Formula, Space group, Case, Method, Remark, (001) out-of-plane strain [%]
ordered Mg0.5Zn0.5O, P-4m2, +1.2% biaxial strain in the (001) plane, GGA-PBE, -, -1.855
rutile TiO2, P42/mnm, +0.5% biaxial strain in the (001) plane, GGA-PBEsol, -, -0.316
InBP2, P-4m2, +2% biaxial strain in the (001) plane, GGA-PBE, -, -1.313
La3Ti2N3O4, I-4m2, -4.5% biaxial strain in the (001) plane, GGA-PBEsol, -, 4.952
Ni2FeBe, P4/mmm, +2.25% biaxial strain in the (001) plane, GGA-PBE, -, -2.538
Pd2CeSi2, I4/mmm, -0.8% biaxial strain in the (001) plane, GGA-PBEsol, -, 0.852
Ru2PbSrO6, I-42m, +0.5% biaxial strain in the (001) plane, GGA-PBE, -, -0.447
ordered Hf0.5Ti0.5O2, P4/nbm, -2.4% biaxial strain in the (001) plane, GGA-PBEsol, -, 1.375
AlPS4 (aluminum thiophosphate), P-42c, +3% biaxial strain in the (001) plane, PBE+D3(BJ), -, -4.075
RhCuAl2, P4mm, -1% biaxial strain in the (001) plane, GGA-PBE, doubtful, 0.834
Hg3Pb2S5, I-4m2, -1% biaxial strain in the (001) plane, GGA-PBEsol, -, 1.461
Sr2GaTaO6 (strontium gallium tantalate), I4/m, -0.5% biaxial strain in the (001) plane, GGA-PBE, -, 0.464
Co2Fe3, I4/mmm, +2.25% biaxial strain in the (001) plane, GGA-PBEsol, -, -2.376
defect chalcopyrite CdGa2Te4, I-4, +2.4% biaxial strain in the (001) plane, GGA-PBEsol, -, -2.632
PbGeTi2O6, I4mm, -3% biaxial strain in the (001) plane, GGA-PBE, -, 4.871
ordered W0.5Mo0.5O3, P4/n, +1% biaxial strain in the (001) plane, GGA-PBE, -, -0.347
Ca2Pb3Sn3, P-4m2, -1.5% biaxial strain in the (001) plane, GGA-PBEsol, -, 1.941
AgNiSi4, P4/mmm, -2% biaxial strain in the (001) plane, GGA-PBEsol, -, 3.120
Zr2LaKO6, I-42m, +1.6% biaxial strain in the (001) plane, GGA-PBE, -, -0.992
BiLiS2, P4/mmm, +2.25% biaxial strain in the (001) plane, GGA-PBE, -, -0.534
FeMnTi2, P4/mmm, +2.25% biaxial strain in the (001) plane, GGA-PBE, -, -1.222
MnMg3Te4, P-4m2, +0.75% biaxial strain in the (001) plane, GGA-PBE, -, -0.998
BiBa4Sb, I4mm, -2.4% biaxial strain in the (001) plane, GGA-PBE, -, 1.147
TiZrHf2O8, P-42m, -3% biaxial strain in the (001) plane, GGA-PBE, -, 2.824
NiRuHf2, P4/mmm, -1% biaxial strain in the (001) plane, GGA-PBEsol, -, 0.983
NbRuSr2O6, I4/m, +1.6% biaxial strain in the (001) plane, GGA-PBEsol, -, -0.991
AlCoRuNb, P4mm, -0.8% biaxial strain in the (001) plane, GGA-PBEsol, -, 0.718
Nb2CN, P4/mmm, -1% biaxial strain in the (001) plane, r2SCAN meta-GGA, -, 0.513
TaAs (tantalum arsenide), I41md, -2.25% biaxial strain in the (001) plane, DFT-LDA, -, 2.510
B2PN, P-4m2, -1.6% biaxial strain in the (001) plane, GGA-PBEsol, -, 0.751
Si5C3Ge2, I-4m2, +1.5% biaxial strain in the (001) plane, r2SCAN meta-GGA, -, -1.299
Sn4PbS5, I4/mmm, +1.6% biaxial strain in the (001) plane, GGA-PBEsol, -, -0.324